{"compound": "LuW5B4", "space_group": "Pmmm", "method": "r2SCAN", "D_calc [g/cm3]": 15.68, "energy relative to competing phases [meV per atom]": 17, "atomization energy per atom [eV atom⁻¹]": 7.27, "electronic density of states at the Fermi level N(EF) [per eV per atom]": 0.26}
{"compound": "Ca3Au3Sb4", "space_group": "I-43d", "method": "PBE", "D_calc [g/cm3]": 7.59, "energy relative to competing phases [meV per atom]": 64, "atomization energy per atom [eV atom⁻¹]": 3.23, "electronic density of states at the Fermi level N(EF) [per eV per atom]": 0.70}
{"compound": "magnesium tetraboride", "space_group": "#62", "expt.": "density = 2.495 g/cm³ (pycnometry)", "method": "r2SCAN", "D_calc [g/cm3]": 2.52, "atomization energy per atom [eV atom⁻¹]": 5.47}
{"compound": "LiMn6Bi6", "space_group": "#189", "method": "PBE", "D_calc [g/cm3]": 9.13, "energy relative to competing phases [meV per atom]": 249, "atomization energy per atom [eV atom⁻¹]": 2.91, "electronic density of states at the Fermi level N(EF) [per eV per atom]": 0.45}
{"compound": "MgAg3PS", "space_group": "#216", "method": "r²SCAN+rVV10", "D_calc [g/cm3]": 6.36, "energy relative to competing phases [meV per atom]": 314, "atomization energy per atom [eV atom⁻¹]": 3.25}
{"compound": "LiPbOBr", "space_group": "Pnma", "method": "r²SCAN+rVV10", "D_calc [g/cm3]": 5.92, "energy relative to competing phases [meV per atom]": 8, "atomization energy per atom [eV atom⁻¹]": 3.78}
{"compound": "TmCu4In", "space_group": "#216", "method": "PBE", "D_calc [g/cm3]": 9.55, "energy relative to competing phases [meV per atom]": -49, "electronic density of states at the Fermi level N(EF) [per eV per atom]": 0.09}
{"compound": "ScNi4B2", "space_group": "I41/amd", "method": "r2SCAN", "D_calc [g/cm3]": 7.03, "energy relative to competing phases [meV per atom]": 34, "atomization energy per atom [eV atom⁻¹]": 5.48, "electronic density of states at the Fermi level N(EF) [per eV per atom]": 0.44}
{"compound": "Ca2NiO2Cl2", "space_group": "I4/mmm", "method": "r²SCAN+U+rVV10", "D_calc [g/cm3]": 3.63, "energy relative to competing phases [meV per atom]": 51}
{"compound": "Au12S3Br4", "space_group": "Fmm2", "method": "r²SCAN+rVV10", "D_calc [g/cm3]": 9.98, "atomization energy per atom [eV atom⁻¹]": 3.24}
{"compound": "V2CN", "space_group": "#166", "method": "r2SCAN", "D_calc [g/cm3]": 6.00, "energy relative to competing phases [meV per atom]": 114, "atomization energy per atom [eV atom⁻¹]": 6.30, "electronic density of states at the Fermi level N(EF) [per eV per atom]": 0.44}
{"compound": "HfMoO4(TeO3)", "space_group": "P3", "method": "r²SCAN+rVV10", "D_calc [g/cm3]": 4.82, "energy relative to competing phases [meV per atom]": 56, "atomization energy per atom [eV atom⁻¹]": 5.80}
{"compound": "NaPdIn", "space_group": "#63", "method": "r2SCAN", "D_calc [g/cm3]": 5.44, "energy relative to competing phases [meV per atom]": 77, "atomization energy per atom [eV atom⁻¹]": 2.88, "electronic density of states at the Fermi level N(EF) [per eV per atom]": 0.37}
{"compound": "beta-lanthanum scandium borate", "expt.": "LaSc3(BO3)4 (phase not stated): density = 3.8 g/cm³ (single crystal)", "method": "r2SCAN", "D_calc [g/cm3]": 3.80, "energy relative to competing phases [meV per atom]": -6, "atomization energy per atom [eV atom⁻¹]": 7.04}
{"compound": "Y2PI", "space_group": "#194", "system": "spin-unpolarized", "method": "r2SCAN", "D_calc [g/cm3]": 5.24, "atomization energy per atom [eV atom⁻¹]": 4.76, "electronic density of states at the Fermi level N(EF) [per eV per atom]": 0.23}
{"compound": "HfSnF6", "space_group": "#12", "method": "r²SCAN+rVV10", "D_calc [g/cm3]": 5.70, "energy relative to competing phases [meV per atom]": 96, "atomization energy per atom [eV atom⁻¹]": 5.33}
{"compound": "AuS2At", "space_group": "C2/m", "method": "r²SCAN+D4", "D_calc [g/cm3]": 7.41, "energy relative to competing phases [meV per atom]": 58}
{"compound": "thulium sesquitelluride", "space_group": "#70", "method": "r²SCAN+rVV10", "D_calc [g/cm3]": 7.25, "energy relative to competing phases [meV per atom]": -73}
{"compound": "TlPb2Te4", "space_group": "R-3m", "method": "r²SCAN+rVV10", "D_calc [g/cm3]": 7.93, "energy relative to competing phases [meV per atom]": 21, "atomization energy per atom [eV atom⁻¹]": 2.99, "electronic density of states at the Fermi level N(EF) [per eV per atom]": 0.04}
{"compound": "Ba2YBSe5", "space_group": "P-1", "method": "r²SCAN+rVV10", "D_calc [g/cm3]": 5.07, "energy relative to competing phases [meV per atom]": 49, "atomization energy per atom [eV atom⁻¹]": 4.92}
{"compound": "CsPrHgSe3", "space_group": "#63", "expt.": "density = 6.153 g/cm³ (orthorhombic, 153 K, calculated from X-ray cell)", "method": "PBE", "D_calc [g/cm3]": 5.68, "energy relative to competing phases [meV per atom]": -25}
{"compound": "Sr4Pt5Sn3", "space_group": "#38", "method": "r2SCAN", "D_calc [g/cm3]": 10.43, "energy relative to competing phases [meV per atom]": 121, "atomization energy per atom [eV atom⁻¹]": 4.60, "electronic density of states at the Fermi level N(EF) [per eV per atom]": 0.42}
{"compound": "KPt6TlB2", "space_group": "#191", "method": "r2SCAN", "D_calc [g/cm3]": 15.31, "energy relative to competing phases [meV per atom]": -19, "atomization energy per atom [eV atom⁻¹]": 5.26, "electronic density of states at the Fermi level N(EF) [per eV per atom]": 0.24}
{"compound": "U3ZrN4S2", "space_group": "#164", "method": "r2SCAN", "D_calc [g/cm3]": 9.33, "energy relative to competing phases [meV per atom]": 25, "atomization energy per atom [eV atom⁻¹]": 6.60, "electronic density of states at the Fermi level N(EF) [per eV per atom]": 0.36}